formula, system, theory, remark, result
a-In–Ga–Zn–O with cation ratio In:Ga:Zn = 4:2:3, "Zn atom (bonded to 4 O; 3.92 Å from the defect) at an O vacancy holding two H (charge +2; as one H on metal and a hydroxyl; the missing O was bonded to 4 In; nearest metals In at 2.1 Å, In at 2.3 Å, In at 2.6 Å, In at 2.6 Å and In at 3.3 Å)", DFT-r2SCAN, such values missed their lab check; a learned potential made the glass, ⁶⁷Zn quadrupolar coupling constant C_Q 16.8 MHz; EFG tensor asymmetry 0.37
rearranged configuration of a-Si3N4 with surface NH2 and NH after HCl adsorption at 3.4 molecules/nm², surface unit cell of 1.16 nm², rev-vdW-DF2//r2SCAN+rVV10, "a rebuilt layer, which a real surface needn't reach; one patch of a glass that a learned potential made", "E_vac(modified) − E_vac(unmodified), each relative to the potential deep in the slab 0.66 eV"
Q³ α-cristobalite SiO2(101) surface (4.9 SiOH nm⁻²), "band of the O-H stretch of weakly hydrogen-bonded OH bonded to Si (one mode per cell) at the reacting site after the step O-H* + SiMe2(NMe2)2 → O-SiMe2(NMe2)* + HNMe2, 1.6 nm² supercell", rev-vdW-DF2, not checked against measurements; the product may have lower forms, out-of-plane IR intensity per cell 5.8 km/mol
electron-attachment-induced OH loss from gas-phase Si(O)H(OH) giving Si(O)H⁻, -, r2SCAN-D4//ωB97X-D3(BJ), not checked against measurements, 0 K thermochemical limit for the reaction 3.40 eV